Simulation summary

## La2NiPtBi2 (P-4m2, tetragonal)
revTPSS results
remark: doubtful: it includes the strain energy of another functional's geometry
energy of mixing ΔE_mix (reference states: LaNiBi and LaPtBi, both in space group F-43m): 11.11 meV/atom